Simulation summary

formula  space group  system  functional  remark  result
Na4BaAs2  R-3m  +1% biaxial strain in the (10-10) plane  r2SCAN  -  calculated minimum vertical band gap 1.085 eV
TaTi2S2Se4  Cm  -  rVV10  -  DOS near E_F (about ±0.2 eV) 0.480 states/eV per atom
CsRbAgBi  Ama2  -  r2SCAN  -  effective mass of electrons 0.20 m_e
NaYCl2Br2  R3m  -  PET-OMat-S (machine-learned potential)  -  V/N 29 Å³ per atom
LiIr2NaO6  R3  -  MACE-MPA-0 (machine-learned potential)  -  V/N 11 Å³ per atom
rhombohedral NaTbTe2  R-3m  -  MACE-MPA-0 (machine-learned potential)  -  B_0 27 GPa
trigonal Sc2In3AlN6  P3m1  -  DD-r²SCANH  -  calculated minimum vertical band gap 2.666 eV
SrCu2S2  I4/mmm  -  r2SCAN  -  V/N 18 Å³ per atom
tetragonal ScMnPb  P4/nmm  -  LDA  -  elastic stiffness c13 67.76 GPa; elastic stiffness c33 150.4 GPa; elastic stiffness c44 21.85 GPa; maximum local spin moment 2.173 Bohr magnetons; MAE per atom (> 0 for easy axis) 1.064 meV per atom; magnetocrystalline anisotropy energy per unit volume (positive values favor an easy axis) 9.016 MJ/m³
Al3B4N7  R3m  +0.5% uniaxial strain along [11-20]  PBEsol  -  V/N 8 Å³ per atom
monoclinic ordered Sr0.75Ca0.25O3  C2  under +5.4% shear between [010] and [001]  PBEsol  -  effective mass of electrons 1.37 m_e
monoclinic C2H6Zn  P21/c  at 1 gigapascals  r²SCAN+D3(BJ)  doubtful  hole effective mass (harmonic mean over directions) 1.942 m_e